DFT results

At the PET-OMat-S (machine-learned potential) level, InGaSb2 in P3m1 shows a lowest optical phonon at the zone centre (negative if imaginary) of 32.06 cm⁻¹.
According to GFN1-xTB (tight binding), rock-salt InN in Fm-3m (+2.4% biaxial strain in the (001) plane) has a lowest optical phonon at the zone centre (negative if imaginary) of 204.8 cm⁻¹.
According to PET-OMat-S (machine-learned potential), HfTaSi2 in Pmmm has a lowest optical phonon at the zone centre (negative if imaginary) of -72.44 cm⁻¹.
At the PBE level, NbSiC2 in R3m shows a lowest optical phonon at the zone centre (negative if imaginary) of 141.7 cm⁻¹.
According to PBE, beta-NiZn in Pm-3m (-3.6% uniaxial strain along [001], other dimensions held) has a lowest optical phonon at the zone centre (negative if imaginary) of 248.8 cm⁻¹.
According to SevenNet-l3i5 (machine-learned potential), Li2HfTa in Pmm2 has a lowest optical phonon at the zone centre (negative if imaginary) of 52.91 cm⁻¹.
According to SevenNet-0 (machine-learned potential), PdCo2Si6 in P-3m1 has a lowest optical phonon at the zone centre (negative if imaginary) of 52.37 cm⁻¹.
According to PET-MAD-S 1.6 (machine-learned potential), AlCu in Pmmn (+3.6% biaxial strain in the (010) plane, other dimensions held) has a lowest optical phonon at the zone centre (negative if imaginary) of 111.7 cm⁻¹.
According to PBE, Rb4HCl3 in P4/mmm has a lowest optical phonon at the zone centre (negative if imaginary) of 24.92 cm⁻¹.
At the LDA level, ZnSc2S2Se2 in Cmm2 (on the lattice of ZnAl2S2Se2) shows a lowest optical phonon at the zone centre (negative if imaginary) of 16.12 cm⁻¹.
At the PET-OMat-S (machine-learned potential) level, TlAlSSe in P4/mmm shows a lowest optical phonon at the zone centre (negative if imaginary) of -196.5 cm⁻¹.
At the SevenNet-0 (machine-learned potential) level, Ca2ScTaO6 in P4/mmm shows a lowest optical phonon at the zone centre (negative if imaginary) of -141.3 cm⁻¹.